Simulation summary

GaMe3 adsorbed on bare α-Al2O3(0001), coverage 0.73 × 10¹⁴ cm⁻², molecular state by ωB97M-V//r2SCAN+rVV10 (remark: not checked against measurements; at best metastable, as a reacted form is lower in r2SCAN+rVV10) → adsorption energy, negative when adsorption is favourable -1.76 eV
InP [F-43m], under a constant hydrostatic pressure of 8 GPa, in tension along [100], other stresses relaxed, stress and strain counted from the hydrostatic state by DFT-PBEsol (remark: past the first instability in r2SCAN) → true stress σ at a tensile strain of 20% 16.0 GPa, true stress σ at a tensile strain of 22.5% 17.9 GPa, true stress σ at a tensile strain of 25% 19.2 GPa, true stress σ at a tensile strain of 27.5% 20.1 GPa, true stress σ at a tensile strain of 28.7% 20.3 GPa, true stress σ at a tensile strain of 30% 20.1 GPa
Si(111) with H termination away from the reaction site, reaction SiH2Cl2(g) → SiH2Cl* + Cl* (dissociative adsorption) at two neighbouring top atoms (bare Si and bare Si), 1.15 nm² simulation cell by r2SCAN+rVV10 (remark: this method missed its lab check on barriers) → activation energy from the adsorbed state 0.11 eV, ETS − E(separated reactants) -0.21 eV, ΔE‡_rev 2.31 eV, overall energy barrier (largest rise from any state to a later one) 0.11 eV
InGaZnO₄ (space group R3m) doped with 1.4×10²¹ cm⁻³ Ti on 11.1% of the Zn sites, gallium and zinc occupying different crystal layers, neutral dopant superlattice, r2SCAN cell parameters of the undoped host, SOC excluded by HSE06 on r2SCAN geometries (remark: this method missed its lab check; the Fermi level is uncertain) → Fermi level position with respect to the valence band edge (EF − Ev) 4.350 eV, increase in the optical absorption threshold energy 1.366 eV
hydroxylated m-HfO₂(1̄11) with terminal and bridging OH coverages of 2.3 and 2.3 nm⁻², surface Hf atom (bonded to 6 O, and to Cl of the adsorbate; 1.6 Å below the adsorbate-free surface's top heavy atom; one of 2 alike) beside the adsorbed product of the step O-H* + SiCl4 → O-SiCl3* + HCl, adsorbate coverage of 0.76 per nm² by HSE06 ΔSCF on r2SCAN+rVV10 geometries (remark: its lab check passed, but had no case like this; the product may have lower forms; less sure for a transition metal in a compound) → EB(Hf 4f7/2) − EB(substrate Hf 4f7/2) 0.27 eV
fluorine-covered α-cristobalite SiO₂(101) at 4.9 F atoms/nm², etch step (*O)2SiF2 + H2O(g) → (*O)SiF2(OH) + *OH (H2O breaking the Si-O back bond; once the site has reacted with 1 HF), lateral cell size: 1.63 nm² by transition-state theory on HSE06-D3(BJ)//r2SCAN+rVV10 with a CCSD(T) cluster correction (remark: r2SCAN+rVV10 missed its lab check on barriers; a lower path may exist) → log10 of the rate of passage through the TS in s⁻¹ per free site from the gas-phase reactant at 1 Torr and 25 °C -16.3, log10 of the rate of passage through the TS in s⁻¹ per free site from the gas-phase reactant at 1 Torr and 250 °C -8.4, log10 of the rate of passage through the TS in s⁻¹ per free site from the gas-phase reactant at 1 Torr and 600 °C -4.1, decadic logarithm of the barrier-crossing rate constant in s⁻¹ from the adsorbed state at 25 °C -9.7, decadic logarithm of the barrier-crossing rate constant in s⁻¹ from the adsorbed state at 250 °C -0.8
Si-substituted anatase TiO₂ (1 Si on Ti sites per 8 formula units), (001) epilayer with 0% biaxial strain, sp. gr. P4̄2m by DFT-PBEsol (remark: not checked against measurements) → strain-induced energy change ΔE from the zero-stress state 0.0 meV per formula unit, average in-plane stress σ_avg (> 0 for tension) 0.0 GPa
3-hexyne adsorbed on Ru(0001), with a full layer of H in fcc hollows, coverage 0.99 × 10¹⁴ cm⁻², molecular state by vdW-DF2 (remark: at best metastable, as a reacted form is lower in r2SCAN+rVV10; a bond of the surface opens) → shortest C_ads–Ru_surf bond distance 2.18 Å
low-density a-InGaZnO₄ model with ρ = 4.75 g·cm⁻³, O atom (bonded to 1 In and 2 Zn; 3.63 Å from the defect) at an O vacancy holding two H (charge +2; as one H on metal and a hydroxyl; the missing O was bonded to 1 In, 1 Ga and 1 Zn; nearest metals Ga at 1.8 Å, In at 2.1 Å, Zn at 2.6 Å, Ga at 3.1 Å and Zn at 3.8 Å) by HSE06 on r2SCAN geometries (remark: such values missed their lab check; a learned potential made the glass) → ¹⁷O quadrupolar coupling constant C_Q 4.84 MHz
reaction O2* → 2 O* on Ru/Si-terminated CsCl-type RuSi(110) precovered with 13.4 O per nm², periodic surface cell of 0.97 square nanometres by RPBE//rev-vdW-DF2 (remark: the surface itself rearranges; the layer rearranges into a higher form than its reference, and a lower one may exist; an adsorbed state may be short-lived; it may split as it lands; the layer has a lower arrangement that the search missed; may include a further rebuilding of the surface; the path may rise further; only an estimate, as no saddle converged) → ETS − EIS, with the adsorbed reactant as initial state 0.05 eV
Ru₂Si [Pnma, orthorhombic], suspended (010)-oriented film, 0.4 nm in thickness,, 2 atomic layers thick, [100] transport direction, T = 300 K by DFT (r2SCAN) (remark: not checked against measurements; very sensitive to the Fermi level) → ballistic conductance normalised to width 1.79 G₀/nm, Sharvin conductance per unit area 0.347 ×10¹⁵ S/m², ballistic G/A as a fraction of the bulk value 0.692, conductivity relative to bulk at the same constant relaxation time 0.836
amorphous In-Ga oxide (In:Ga = 2:1), O atom (bonded to 3 In; 3.15 Å from the defect) at interstitial H (charge -1; as a hydroxyl; nearest metals Ga at 2.4 Å, In at 2.7 Å, In at 2.8 Å, In at 2.8 Å and In at 3.2 Å) by DFT (r2SCAN) (remark: such values missed their lab check; a learned potential made the glass; it may ionize in a larger cell; metals trap two of the electrons, and in HSE06 such forms are almost never as stable as charge +1) → ¹⁷O quadrupolar coupling constant C_Q 4.70 MHz, EFG asymmetry parameter η 0.13
an extra Li atom in amorphous Ta4N5, relaxed from the largest voids, mean over sites by PBEsol on r2SCAN geometries (remark: not checked against measurements; a learned potential made the glass; the glass settled further at some sites) → solution energy referenced to bulk Li -1.18 eV
gas-phase reaction [B(SMe)3]2 → 2 B(SMe)3 by PBE0-D3(BJ) (remark: not checked against measurements; the dimer is a loose pair) → ΔH_298K of dissociation 37.2 kJ mol⁻¹, reaction entropy at 298 K and 1 bar 180 J/(mol K)
gaseous TiEtCl3⁻, doublet, anion of: trichloro(ethyl)titanium by ωB97X-D3(BJ) → Hirshfeld charge q(Ti) 0.29 e, ethyl group Hirshfeld charge q(Et) -0.29 e, lowest Hirshfeld partial charge on any Cl atom -0.34 e, most positive Cl net atomic charge by Hirshfeld partitioning -0.32 e, Hirshfeld spin population ρ_spin(Ti) 0.91, Hirshfeld spin density on the ethyl group 0.01
isolated slab with 4 metal-atom layers built from bulk P42/nmc ZrO₂ in the (110) orientation, indexed with a = 3.6 Å, b = 3.6 Å, c = 5.2 Å, 2 × (O → 2 F) per 26 Å² surface cell on each side by r2SCAN+rVV10 (remark: not checked against measurements) → energy of the parent bulk crystal relative to the bulk monoclinic (P21/c) phase 60.9 meV per cation
Al-O bond scission in Al(OH)₂(H₂O)-OSi(OH)₃ (Al silicate cluster model) by H₂O₂ in water without O-O bond cleavage, explicit solvation by 3 further H2O, 1 mol dm⁻³ etchant, mechanism in which the metal first coordinates the new ligand by ωB97M-V/C-PCM//B3LYP-D4 (remark: this method missed its lab check; includes the metal's uptake of water; the metal may hold too few waters; forms with a further bridge, which can be much lower, were left out) → Gibbs free energy of the reactant complex relative to the separated reactants at 25 °C -13.4 kJ mol⁻¹, G(TS1) − G(separated reactants) for Al–O formation at 25 °C -7.8 kJ mol⁻¹, free-energy difference at 25 °C (first intermediate, with the bond intact and a non-water entering group attached to the metal, minus separated reactants) -9.7 kJ mol⁻¹, Gibbs free energy of the second transition state (H transfer) relative to the separated reactants at 25 °C 12.3 kJ mol⁻¹, Gibbs free energy change at 25 °C from the separated reactants to the second intermediate, with the bond intact and a new non-water ligand on the metal center -0.1 kJ mol⁻¹, Gibbs free energy change at 25 °C from the isolated reactants to the third transition state (transfer of hydrogen) 44.3 kJ mol⁻¹
[Ti(SO₄)₂(H₂O)₄] dissolved in water, pentagonal bipyramidal, singlet, ligand bound by 3 sulfuryl O; ligand, in any protonation state: sulfate by B3LYP-D4/C-PCM with 12 explicit outer waters → mean bond length from Ti to the ligand's sulfuryl O 1.998 Å, mean Ti–O(aqua) distance 2.060 Å, count of donated hydrogen bonds to outer-sphere water 6, number of H-bonds accepted from outer-shell waters 5
zirconium trialuminide [I4/mmm, tetragonal], Zr on the Al site (Zr_Al), D023, mult. 4, site sym. 4mm by r2SCAN + dilute-defect thermodynamics with r2SCAN vibrations (remark: not checked against measurements) → log10 of the equilibrium defect site fraction (per lattice site) at 400 °C, on-stoichiometry -12.0, log₁₀ of the thermal-equilibrium defect concentration per lattice site at 400 °C for an 0.2 at.% Al excess -23.6, log₁₀ of the thermal-equilibrium defect concentration per lattice site at 400 °C for an 0.2 at.% Zr excess -2.7
beta-silicon nitride, O atom occupying a N lattice site (O_N), 3-fold Si-coordinated N site, mean distance 1.73 Å, total magnetic moment 1 μB for q = 0 and 0 μB for q = -1 by DD-r2SCAN (remark: one charge is never the lowest (negative U); such values missed their lab check) → energy released on relaxing charge state 0 from the equilibrium geometry of charge state -1 to its own 1.29 eV, S (q = 0, from the q = -1 geometry) 24, effective harmonic phonon energy of the q = 0 potential energy curve in the 0/-1 configuration coordinate diagram 48 meV, energy released on relaxing charge state -1 from the equilibrium geometry of charge state 0 to its own 1.33 eV, S (q = -1, from the q = 0 geometry) 24, effective harmonic phonon energy of the q = -1 potential energy curve in the 0/-1 configuration coordinate diagram 50 meV
interstitial H near the SiO₂/GaN interfaces on both polar faces, N-face (0001̄) GaN/SiO₂ interface 2, 4.8 Å on the GaN side, bonded to 1 N in charge state +1, to 3 Ga in charge state -1 by DFT (r2SCAN) (remark: one site in one model; the same calculation in HSE06 missed its lab check) → ε(+1/-1) − E_VBM, GaN 2.21 eV
surface reaction Al(C₂H₅)Br_ads → Al(C₂H₅)_ads + Br_ads on Al₃Sc(111), Al/Sc termination by harmonic transition-state theory on RPBE//rev-vdW-DF2 → log10(kf/s⁻¹) at 200 °C 11.6, log10(kf/s⁻¹) at 300 °C 11.8, log10(kf/s⁻¹) at 400 °C 11.9, log10 of the reverse rate coefficient in s⁻¹ per surface site at 300 °C, for unit coverages of the reacting species 11.6
isolated Cl⁰–K⁰ atom pair, lowest-energy state found, zero impact parameter, as a function of c.m. collision energy by scalar-relativistic MP2 (remark: not checked against measurements) → apsis of the collision at 1000 eV 0.4532 Å, apsis of the collision at 3000 eV 0.2927 Å
amorphous Ga2O3, Ga atom (neighbours O at 1.87, 1.93, 1.94, 1.95 and 1.96 Å; nearest metal Ga at 2.87 Å; 2.9 Å from the defect) at interstitial H (charge 0; as unbonded H; nearest metals Ga at 2.6 Å, Ga at 2.9 Å, Ga at 2.9 Å, Ga at 2.9 Å and Ga at 3.0 Å) by DFT (r2SCAN) (remark: a learned potential made the glass; the structure isn't a minimum in HSE06; this form is never the stable one in HSE06) → s-orbital spin population in the atom's PAW sphere -0.001 electrons, p-projected spin density integrated over the atomic PAW sphere -0.001 electrons, d-projected spin population within the atomic PAW sphere 0.000 electrons
(112̄0)-cut slab of B4 (wurtzite, P63mc) ZnO with 10 cationic layers and vacuum on both sides, under -2% biaxial strain, clean surfaces by r2SCAN+rVV10 (remark: not checked against measurements) → effective coordination number in cation layer 1 from the surface, averaged over both faces 3.0, effective coordination number in cation layer 2 from the surface, averaged over both faces 4.0, effective coordination number in cation layer 3 from the surface, averaged over both faces 4.0, effective coordination number in cation layer 4 from the surface, averaged over both faces 4.0, effective coordination number in cation layer 5 from the surface, averaged over both faces 4.0
a-InGaZnO (In:Ga:Zn = 3:1:2) with one O atom replaced by F, O site, first shell in the undefected cell: 2 Zn at 1.96, 2.05 Å + 2 In at 2.11, 2.31 Å by DD-PBE0 (remark: a learned potential made the glass; not checked against measurements; one site in one model) → transition level (+1/-1) below Ec -0.61 eV
clean c-TaN(100) with a distorted structure, C atom (bonded to 3 H and O) of intact adsorbed MeOH, adsorbate coverage of 0.65 per nm² by r2SCAN+rVV10 (remark: the thin slab distorts; the surface is metastable, as it has a lower form) → interatomic distance between bonded C and H atoms 1.09 Å, interatomic distance between bonded C and O atoms 1.44 Å, height above the topmost non-hydrogen atom of the adsorbate-free surface 2.4 Å
gas-phase dissociative electron attachment e⁻ + ZrCl3(OSiMe3) → ZrCl2(OSiMe3)⁻ + Cl by PBE0-D3(BJ)//ωB97X-D3(BJ) (remark: not checked against measurements) → minimum energy thermochemically required for the reaction at 0 K 4.12 eV
lanthanum oxide [P3̄m1, trigonal], A-type structure, in tension along [10-10], other stresses relaxed by DFT (r2SCAN) → elastic strain energy per atom under a tensile strain of 1% 0.4 meV per atom, elastic strain energy per atom under a tensile strain of 2.5% 2.6 meV per atom, elastic strain energy per atom under a tensile strain of 5% 9.6 meV per atom, elastic strain energy per atom under a tensile strain of 7.5% 20.4 meV per atom, elastic strain energy per atom under a tensile strain of 10% 34.5 meV per atom, elastic strain energy per atom under a tensile strain of 12.5% 51.5 meV per atom
gaseous AlMe2(dmae)⁺, doublet, cation of: (2-dimethylaminoethoxo)dimethylaluminium by ωB97X-D3(BJ) → smallest aluminum–carbon internuclear separation (central atom to ligand) 1.930 Å, max. central atom-ligand distance d(Al-C) 2.287 Å, interatomic distance d(Al-O) 1.705 Å, interatomic distance d(Al-N) 1.973 Å, angle subtended at Al by two C atoms 99 deg, narrowest C–Al–N angle 106 deg
magnesium aluminate spinel [Fd3̄m, cubic], C atom occupying an Al lattice site (C_Al), chemical potentials referenced to the elemental phases by r2SCAN with HSE06 band edges (remark: not checked against measurements) → defect formation energy at mid-gap 9.59 eV, preferred defect charge q with the electron chemical potential at mid-gap 1 e
isolated Be⁰–Re⁰ atom pair, lowest-lying state found, unrestricted orbitals by scalar-relativistic r2SCAN → expectation value of S² at a separation of 0.15 Å 0.75, expectation value of S² at a separation of 0.2 Å 0.75, expectation value of S² at a separation of 0.25 Å 0.75, expectation value of S² at a separation of 0.3 Å 0.75, expectation value of S² at a separation of 0.35 Å 0.75, expectation value of S² at a separation of 0.4 Å 0.75